| formula | symmetry | case | functional | remark | result |
|---|---|---|---|---|---|
| LaRuSi | P4/nmm | r2SCAN structure | r2SCAN + spin-orbit coupling | - | vF (Fermi-surface average) 3.80 ×10⁵ m/s |
| a-Si₃N₄ with 4.3 NH₂/nm² and 4.3 NH/nm² | - | reaction N-H* + MoO2(acac)2 → N-MoO(OH)(acac)2* (MoO2(acac)2 = bis(acetylacetonato)dioxomolybdenum), 2.33 nm² cell | HSE06-D3(BJ)//r2SCAN+rVV10 | r2SCAN+rVV10 missed its lab check on barriers; its edge-sharing tetrahedra may be unusually reactive; one patch of a glass that a learned potential made; the slab has a lower form | activation energy from the adsorbed state 1.13 eV; saddle-point energy relative to the isolated reactants -0.23 eV |